When FeNiPdPt (Pmmm) (biaxially strained by -1.2% in the (010) plane) is calculated with WC, the magnetic moment per atom is 1.17 μ_B/atom. We ran r²SCAN on MnN2Si (Pna2_1) (biaxially strained by -0.5% in the (010) plane) and found that its magnetic moment per atom is 0.00 μ_B/atom.